Crystal & Symmetry & System & Theory & Remark & Formation energy [eV per atom] & experimental value \\
\hline
VSSe & P3m1 & - & SCAN & doubtful: it includes the strain energy of another functional's geometry & -0.85 & - \\
ordered Ga$_{0.5}$Al$_{0.5}$Sb$_{0.75}$As$_{0.25}$ & R3m & - & GGA-PBE & - & -0.19 & - \\
MoW$_2$S$_3$Se$_3$ & Cm & two-dimensional (2D) nanosheet, 1 layer & MACE-MPA-0+D3(BJ) (machine-learned potential) & - & -0.68 & - \\
ordered AlAs$_{0.25}$Sb$_{0.75}$ & R3m & - & PBE+D3(BJ) & doubtful: it includes the strain energy of another functional's geometry & -0.13 & - \\
WGeSi & Cmmm & - & GGA-PBE & - & -0.10 & - \\
W$_3$V$_2$ZrSi$_3$ & Amm2 & - & PET-OMat-S (machine-learned potential) & - & -0.33 & - \\
anti-ThCr2Si2-type BiLa$_2$O$_2$ & - & - & SevenNet-l3i5 (machine-learned potential) & - & -2.70 & - \\
Sn$_3$CSi$_{12}$ & P3m1 & - & vdW-DF2 & doubtful: it includes the strain energy of another functional's geometry & 0.30 & - \\
ordered Hf$_{0.25}$Zr$_{0.75}$Si$_{0.75}$Ge$_{0.25}$ & Pm & - & PET-OMAD-S (machine-learned potential) & - & -0.96 & - \\
NbTaBa$_3$O$_8$ & R3m & - & SevenNet-l3i5+D3(BJ) (machine-learned potential) & - & -2.95 & - \\
rocksalt NaCl & Fm$\bar{3}$m & - & GGA-PBE & doubtful: it includes the strain energy of another functional's geometry & -1.86 & formation enthalpy = -411 kJ/mol (298 K, bomb calorimetry) \\
Sn$_4$PdNiAg$_{10}$ & Fmm2 & - & GGA-PBEsol & - & -0.07 & - \\
ReMoNb$_2$S$_8$ & Pmm2 & - & r2SCAN+rVV10 & - & -1.02 & - \\
TaCu$_3$Se$_2$S$_2$ & Cmm2 & - & r²SCAN & - & -0.67 & - \\
corundum V$_2$O$_3$ & R$\bar{3}$c & - & GGA-PBEsol & - & -2.40 & formation enthalpy = -290 kcal/mol, or -2.52 eV/atom (298 K) \\
CuZnF$_4$ & I4/mcm & - & SevenNet-0 (machine-learned potential) & - & -1.80 & - \\
ordered Hf$_{0.5}$Zr$_{0.5}$Sn$_{0.5}$Ge$_{0.5}$O$_4$ & Pm & - & GGA-PBEsol & - & -2.63 & - \\
ordered Mg$_{0.8}$Zn$_{0.2}$O & Immm & - & DFT-LDA & doubtful: it includes the strain energy of another functional's geometry & -2.60 & - \\
Y$_4$P$_2$Se$_2$S & P$\bar{4}$2m & - & GGA-PBEsol & doubtful: it includes the strain energy of another functional's geometry & -1.23 & - \\
Sn$_3$SrBa$_2$O$_9$ & P$\bar{3}$m1 & - & GGA-PBE & - & -2.17 & - \\
Li2AgAuO2 & Fmmm & - & GGA-PBEsol & - & -1.05 & - \\
ordered Hf$_{0.5}$ZrTi$_{0.5}$S$_3$O & C2 & - & r²SCAN & doubtful: it includes the strain energy of another functional's geometry & -1.90 & - \\
InScSi$_2$O$_7$ & C2 & - & SevenNet-0 (machine-learned potential) & - & -2.74 & - \\
PtTiSe$_2$Te$_2$ & Cm & two-dimensional (2D) nanosheet, 1 layer & r2SCAN+D3(BJ) & - & -0.65 & - \\
BeLiP & P4/nmm & - & r²SCAN & doubtful: it includes the strain energy of another functional's geometry & -0.66 & - \\
NbCrO$_4$ & I$\bar{4}$m2 & - & GGA-PBEsol & - & -2.38 & - \\
HfNCl & Pmmn & - & optB88-vdW & - & -2.19 & - \\
Mg2SnGeO6 & R3 & - & GGA-PBEsol & doubtful: it includes the strain energy of another functional's geometry & -2.22 & - \\
VMnCr$_4$O$_8$ & F$\bar{4}$3m & - & TPSS & not the ground state; doubtful: it includes the strain energy of another functional's geometry & -1.76 & - \\
GaCsS$_2$-mC16 & - & - & GGA-PBEsol & - & -1.08 & - \\
ordered HgSe$_{0.25}$S$_{0.75}$ & P$\bar{4}$3m & - & DFT-LDA & - & -0.23 & - \\
ordered FeS$_{0.5}$Se$_{0.5}$ & P4mm & - & DFT-LDA & doubtful: it includes the strain energy of another functional's geometry & -0.54 & - \\